Simulation summary

Task: estimate the r²SCAN+rVV10 result for K(NH3)2Br (C2/c).
Answer: theoretical minimum direct band gap 4.59 eV

Q: What does r2SCAN give for Ca5MgAg4 (P4/mmm)?
A: The mean Bader atomic volume of calcium is 15.7 Å3, the mean Bader atomic volume of magnesium is 40.5 Å3 and the mean Bader atomic volume of silver is 35.8 Å3.

Q: What does r2SCAN give for Ca₂Mg₃Pd₄ (Cmce)?
A: The bandwidth of hyperbolic dispersion is 0.00 eV and the average interband ε₂ between 800 and 2500 nm is 47.

Q: What does r2SCAN give for Y₆NiZn₅ (Cmmm)?
A: The EFG Vzz (Ni) is -0.88 ×10²¹ V/m², the nickel electric field gradient (EFG) asymmetry parameter is 0.40, the magnitude of the Ni quadrupole coupling constant is 3.46 MHz and the highest zero-field quadrupole resonance frequency of the Ni nuclei is 1.78 MHz.

Task: estimate the r2SCAN result for Pd14CuTe (Amm2).
Answer: mean Bader atomic volume of palladium 15.2 Å3, mean Bader atomic volume of copper 11.3 Å3 and mean Bader atomic volume of tellurium 17.5 Å3

Task: estimate the r²SCAN+rVV10 result for LiBC₂O₄F₂·2H₂O (P2₁/c).
Answer: effective electron mass in the b direction 3.0 m_0 and me* along c 7.8 m_0

Task: estimate the r²SCAN+rVV10 result for NaScIn2I6 (R3).
Answer: average volume per atom 39.0 Å^3/atom

Task: estimate the r2SCAN result for Y₂Ni₂Sn₃ (Cmcm).
Answer: average interband ε₂ between 800 and 2500 nm 27